DFT results

According to rev-vdW-DF2, the reaction of adsorbed cyclo[CCHCHCH(O)CHCH] with adsorbed O to adsorbed cyclo[CCCHCH(O)CHCH] and OH on Ru(10-15) (remark: this method missed its lab check) has a barrier height from the separately adsorbed reactants of 1.58 eV.